{"compound": "0.50 ML O/W(110) in the (2×1) phase (3-fold hollow sites)", "system": "bis(ethylcyclopentadienyl)ruthenium adsorbed on a full inhibitor layer of (dimethylamino)trimethylsilane (bound by SiMe3(NMe2) → SiC3H9* + C2H6N*; 1.2 per nm²), slab cell with a surface area of 1.70 nm²", "method": "r2SCAN+rVV10", "nearest-neighbor distance from the molecule's H to surface W [Å]": 3.14, "h(Ru) of the precursor above the uppermost heavy atom of the unperturbed layer [Å]": 1.8, "Bader charge of the adsorbate [e]": 0.00}